| Formula | Symmetry | System | Theory | Result |
|---|---|---|---|---|
| Co<sub>2</sub>AgNi | P4/mmm, #123 | - | DFT (PBEsol) | orbital moment of the most magnetic element 0.104 μB; Poisson's ratio (Hill average) 0.313; longitudinal speed of sound in a polycrystal 5.500 km/s; transverse speed of sound in a polycrystal 2.870 km/s; elastic Debye temperature 417.9 K |
| TiCoNi<sub>2</sub> | P4/mmm, #123 | under biaxial strain of +2% in the (001) plane | DFT (PBEsol) | orbital moment of the most magnetic element 0.030 μB; energy relative to the unstrained cell 8.105 meV/atom; mean in-plane stress, positive in tension 5.668 GPa |